First-principles data

DFT (PBEsol) predicts that an ordered alloy with Sc substituting for 1 of 2 Al atoms in aluminum nitride (AlN) (space group P63mc, no. 186) (WZ structure, P3m1 AlScN2 cell, charge state q = 0, Sc substituted on whole (0001) planes, tension ∥ [0001], other σ_ij = 0) has a true tensile stress at 1% strain of 0.93 GPa, a true tensile stress at 2.5% strain of 2.68 GPa, a true tensile stress at 5% strain of 6.37 GPa, a true tensile stress at 7.5% strain of 10.9 GPa, a true tensile stress at 10% strain of 15.8 GPa and a true tensile stress at 12.5% strain of 20.6 GPa.